Calculated properties

crystal; space group; system; method; remark; result
a free-standing (010) film of 6 cation layers cut from polar orthorhombic (Pca21) Hf0.5Zr0.5O2; -; polar axis c, Hf and Zr in alternate planes, 1×2 cell, bare; r²SCAN+rVV10; "this method missed its lab check; it may have no barrier to the lower form; only metastable"; "change from the bulk in the spacing between cation layers 1 and 2 (counted from the face with the higher vacuum level) 7.3 %; change from the bulk in the spacing between cation layers 2 and 3 (counted from the face with the higher vacuum level) -3.1 %; change from the bulk in the spacing between cation layers 3 and 4 (counted from the face with the higher vacuum level) 3.0 %; change from the bulk in the spacing between cation layers 4 and 5 (counted from the face with the higher vacuum level) 0.0 %; change from the bulk in the spacing between cation layers 5 and 6 (counted from the face with the higher vacuum level) -3.1 %"
amorphous In-Ga-Zn oxide (In:Ga:Zn = 5:1:6); -; "O atom (bonded to 1 In, 1 Ga and 2 Zn; 3.38 Å from the defect) at interstitial H (charge -1; as a hydroxyl; nearest metals Zn at 2.3 Å, Zn at 2.4 Å, Zn at 2.5 Å, In at 2.9 Å and Zn at 2.9 Å)"; r2SCAN meta-GGA; "not checked against measurements; a learned potential made the glass; it may ionize in a larger cell; metals trap two of the electrons, and in HSE06 such forms are almost never as stable as charge +1; includes a lasting rearrangement of the glass; without the cell's charged background, about 0.2 eV higher per unit of positive charge; with the core hole its sign may differ"; "initial-state O 1s binding-energy shift (relative to its element's mean in the defect-free film) 0.40 eV; initial-state O 1s binding-energy shift (relative to the same atom without the defect) -0.09 eV"
hydroxylated monoclinic HfO2(-111) surface (2.3 terminal OH/nm², 2.3 bridging OH/nm²); -; "N atom (bonded to 2 C and W, and to Hf of the surface; one of 2 alike) of intact adsorbed W(NtBu)2(NMe2)2, coverage = 0.57/nm2"; PBEsol ΔSCF on r²SCAN+rVV10 geometries; "not checked against measurements; at best metastable, as a reacted form is lower"; core-level N 1s binding-energy shift (relative to N bonded to 2 C and W in gaseous W(NtBu)2(NMe2)2) -0.31 eV
clean rutile SnO2(110) slab; -; ordered monolayer of the thiol C11H22S (R-SH → RS* + H*, R = undec-10-enyl, H* on a surface anion), coverage 2.33 molecules nm⁻², 1 per surface cell; r²SCAN+rVV10 on rev-vdW-DF2 geometries; "not checked against measurements; sensitive to the slab's thickness"; reaction energy per molecule (from the uncoated surface and the gas, negative if favourable) -3.00 eV
amorphous In-Ga-O with In:Ga = 1:1; -; "O atom (bonded to 1 In and 2 Ga; 3.19 Å from the defect) at an O vacancy (charge 0; the missing O was bonded to 3 In and 1 Ga; nearest metals In at 1.7 Å, In at 2.0 Å, In at 2.4 Å, Ga at 2.4 Å and Ga at 3.4 Å)"; r2SCAN meta-GGA; "not checked against measurements; a learned potential made the glass; with the core hole its sign may differ"; "initial-state O 1s binding-energy shift (relative to its element's mean in the defect-free film) 0.36 eV; initial-state O 1s binding-energy shift (relative to the same atom without the defect) 0.13 eV"
amorphous In-Ga-Zn-O (In:Ga:Zn = 3:1:1); -; O atom (bonded to 1 In and 2 Ga at 1.88 to 2.15 Å), undefected host, quenched structure no. 6; HSE06 on r²SCAN geometries; "such values missed their lab check; a learned potential made the glass; the sign means little, as η is near 1"; quadrupole coupling C_Q of ¹⁷O 4.98 MHz
amorphous As2Se3; -; one N2 molecule, at one cell's lowest site, centred 3.27 Å from the nearest atom of the undisturbed glass, closest contact N to Se 3.38 Å; r²SCAN+rVV10; "not checked against measurements; a learned potential made the glass"; "solution energy (from the free gas, negative if bound) -0.16 eV; zero-point correction to the solution energy 0.02 eV"
alpha-quartz SiO2; P3221; copper-zirconium pair (Cu_{i}–Zr_{Si}), charge +1, atom: Zr with 4 O at 1.91 to 2.00 Å, part of the defect; PBEsol ΔSCF on r²SCAN geometries; such values missed their lab check, which had only other elements; core-level Zr 3d binding-energy shift (relative to Zr on Si's site at charge 0) 1.01 eV
isolated Ni adatom on strained Ir(111) (in-plane εxx = εyy = −1.5%); -; -; transition-state theory on RPBE with r²SCAN+rVV10's prefactor; not checked against measurements; "rate per path of hopping in the easiest direction (25 °C) 1.5e+09 s⁻¹; rate per path of hopping in the easiest direction (100 °C) 6.7e+09 s⁻¹; rate per path of hopping in the easiest direction (250 °C) 3.8e+10 s⁻¹; rate per path of hopping in the easiest direction (400 °C) 9.8e+10 s⁻¹"
Ru(0001)-(2×2) with 0.25 ML of O in hcp sites; -; "surface Ru atom (bonded to 9 Ru, and to C of the adsorbate; 1.2 Å below the adsorbate-free surface's top heavy atom) beside reacted Hf(MeCp)2Me(OMe) (split into C13H17HfO (on O) and CH3 (on Ru)), coverage = 0.57/nm2"; RPBE ΔSCF on r²SCAN+rVV10 geometries; "its lab check passed, but had no case like this; other products may be lower"; "core-level Ru 3d5/2 binding energy (from the Fermi level, calibrated to one measured line) 279.66 eV; core-level Ru 3d5/2 binding-energy shift (relative to the substrate's own line) -0.33 eV"
SiH2Cl2/InAs(110), clean surface; -; coverage 0.64 per nm², reacted: split into SiH2Cl (on As) and Cl (on In), 1 Si-Cl bond opened; HSE06-D3//r²SCAN+rVV10; "the same calculation in r2SCAN+rVV10 missed its lab check; other products may be lower"; reactive adsorption energy from the gas (negative if exothermic) -0.94 eV
amorphous In-Ga-Zn-O (In:Ga:Zn = 1:2:1); -; "In atom (bonded to 4 O and 1 H; to 5 O without the defect; 2.26 Å from the defect) at an O vacancy holding one H (charge +1; as H on metal; the missing O was bonded to 2 In and 1 Ga; nearest metals Ga at 1.9 Å, In at 2.3 Å, In at 2.3 Å, Zn at 3.0 Å and In at 3.7 Å)"; r2SCAN meta-GGA; "such values missed their lab check, which had only other elements; a learned potential made the glass"; "quadrupole coupling C_Q of ¹¹⁵In -275 MHz; field-gradient asymmetry η 0.25"
Ni2Si; Pnma; Co2Si prototype, b < a < c setting, pure shear stress on (010) along [001], other strains free to relax; DFT (PBEsol); not checked against measurements; engineering shear strain at the peak stress 19.8 %
wz-AlN with a cation-site Y concentration of 33.3%; -; (0001) film, 0% biaxial strain, Al32Y16N48 SQS cell, homogeneous polarization switching via the h-BN-like structure; DFT (PBEsol); -; spontaneous polarization (half the charge switched along c) 104.3 μC/cm²
reconstruction of the F-bearing fluorinated (10-10) face of hexagonal wurtzite ZnO, after HF adsorption (0.7 molecules nm⁻²); -; in-plane supercell area: 1.34 nm2; r²SCAN+rVV10; "a rebuilt layer, which a real surface needn't reach; from a provisional projection"; "mean F-Zn ICOHP (added F bonded to 3 Zn, with at least one of those over 0.6 Å above it) -1.12 eV; mean F-Zn bond order ICOBI (added F bonded to 3 Zn, with at least one of those over 0.6 Å above it) 0.13"
O interstitial near the m-HfO2(001)/a-SiO2 interface; -; 0.3 Å into the monoclinic HfO2 from interface 2, bonded to 2 O at charge +2, bonded to 2 Hf + 1 Si at charge -2; HSE06 hybrid DFT; "one site in one model; a metastable level; this method missed its lab check"; "transition level above valence band of monoclinic HfO2 (0/-1) 2.81 eV; transition level below conduction band of monoclinic HfO2 (0/-1) 2.87 eV; transition level above valence band of amorphous SiO2 (0/-1) 3.42 eV; transition level below conduction band of amorphous SiO2 (0/-1) 4.05 eV; transition level above valence band of monoclinic HfO2 (-1/-2) 2.21 eV; transition level below conduction band of monoclinic HfO2 (-1/-2) 3.47 eV"
inward diffusion of S at the Si-terminated PtSi(011) surface; -; axes b < a < c, 1.3 S atoms/nm², from its most stable site up to 2.37 Å deep to that 2.37 to 4.73 Å deep; rev-vdW-DF2; "not checked against measurements; a host atom moved far off its site; metastable, as a structure with a displaced host atom lies lower; the saddle leads to a state with a displaced host atom; not the effective barrier, as the route passes a lower minimum that would trap the atom"; energy of the saddle point relative to the starting site (without zero-point energy) 0.96 eV
Al diffusion along the coincidence interface of Rh(111) with Al-terminated α-Al2O3(0001); -; lattices matched 3:1 by surface cells, in-plane rotation 30°, Al2O3 lattice strained to fit by -2.2% and -2.2%; DFT (PBEsol); "the same calculation in r2SCAN missed its lab check; an idealized interface; the cell's two interfaces act on each other across the thin layer"; "activation energy including any defect formation (along [-101]) 2.05 eV; activation energy including any defect formation (along [1-21]) 2.05 eV; activation energy in the easiest direction minus the bulk's -1.76 eV; activation energy in the easiest direction minus the bulk's, plus the segregation energy -2.12 eV"
gaseous Co(CO)(NO)(PMe3); -; name: carbonyl(nitrosyl)(trimethylphosphine)cobalt; ωB97M-V without VV10//ωB97X-D3(BJ); spin-contaminated; dipole moment 5.94 D
bare TiN(100); -; reaction AlCl3 → AlCl2* + Cl* (dissociative adsorption), 1.16 nm² cell; RPBE//r²SCAN+rVV10; r2SCAN+rVV10 missed its lab check on barriers; "transition-state energy (relative to the separated reactants) -0.14 eV; reverse barrier 0.48 eV"
reaction of H3PO4 with Ga(OH)2(H2O)–PH2 (model compound for GaP) that cleaves the Ga–P linkage in aqueous solution; -; microsolvated by 2 extra waters, 1 mol/L etchant, metal binds the entering ligand first; r²SCAN-D4/SMD//B3LYP-D4; "this method missed its lab check; the change with temperature is unreliable; the metal has fewer neighbors than in many solids, so may react far more easily than its film; the metal may hold too few waters; ωB97M-V's barriers on metals are below measured ones"; "log10 of the Eyring rate per bond in s⁻¹ (80 °C, 1 mol/L of etchant) 5.5; log10 of the Eyring rate per bond in s⁻¹ (160 °C, 1 mol/L of etchant) 6.8"
interstitial O near the interface of amorphous La2O3 on amorphous SiO2; -; 2.0 Å into the amorphous SiO2 from interface 1, bonded to 1 La + 1 O + 1 Si at charge 0, bonded to 2 Si at charge -2, Fermi level at the VBM of amorphous La2O3, against O2 molecules; r2SCAN meta-GGA; "one site in one model; includes a wider rearrangement of the stack; not checked against measurements"; formation energy (charge -2) 1.58 eV
polar orthorhombic (Pca21) Hf0.75Zr0.25O2 with Ba on 6.25% of the cation sites and compensating vacancies on 3.12% of the O sites; -; stress-free, one quasi-random Hf23Zr7Ba2O62 cell, lowest unconstrained path found for polarization reversal in 32 formula units; r²SCAN+rVV10; not checked against measurements; switching barrier 22.3 meV per formula unit
Cu; Fm-3m; (111) cleavage through a layer of substitutional Ru on Cu sites, Γ_Ru = 6.03 nm⁻² (1 per 3 primitive 2D cells), cell charge q = 0, cut between atomic planes spaced by 2.06 Å, post-cleavage state with Ru on the geometry-optimized surface; r2SCAN meta-GGA; -; work function (of the face with Ru) 5.01 eV